bare Rh(111), surface Rh atom (bonded to 9 Rh, and to 2 C of the adsorbate; 0.2 Å above the adsorbate-free surface's top heavy atom; one of 3 alike) beside intact adsorbed benzene, coverage 1.01 per nm² | r²SCAN on r²SCAN+rVV10 geometries | Bader charge of Rh (ground state): 0.06 e | Bader charge of Rh (with the core hole, counting its charge): -0.06 e